formula & space group & functional & result \\
\hline
Hf$_{2}$AgCd & P4mm, No. 99 & PET-OMAD-S (machine-learned potential) & bulk modulus B$_{0}$ 97 GPa \\
Nb$_{3}$Ga$_{2}$ & P4/mbm, No. 127 & RPBE & near-Fermi-level density of states (DOS, window half-width ≈ 0.2 eV) 0.414 states/eV per atom \\